Calculated properties

compound & space group & case & theory & result \\
\hline
orthorhombic ZnSnN$_2$ & Pna2$_1$ & - & HSE & computed minimum direct energy gap 1.34 eV; computed band gap with SOC 1.34 eV \\
CuBeGaSeS$_2$ & Cc & - & r2SCAN+rVV10 & net magnetization 0.00 μB per atom \\
KSr$_{15}$MgAl$_7$Nb$_8$O$_{48}$ & R3m & neutral vacancy on the oxygen sublattice (VO), under oxygen-rich conditions & r²SCAN & E$_f$ 0.35 eV \\
CoFe$_5$N$_6$ & C2 & (10$\bar{2}$) slab & r²SCAN & work function φ 4.63 eV \\